Formula  Space group  Case  Functional  Density of states N(E) averaged over approximately EF ± 0.4 eV [states/eV per atom]
LaPt4In intermetallic  F-43m, cubic  neutral In on the Pt site, simulation box of 24 atoms  GGA-PBE  0.476
Pd4Au3Ag2In3 intermetallic  Imm2, orthorhombic  Hg atom occupying an In lattice site (next to 3 Ag, 4 Au and 5 Pd), Hg doping level: 16.7%  GGA-PBE  0.337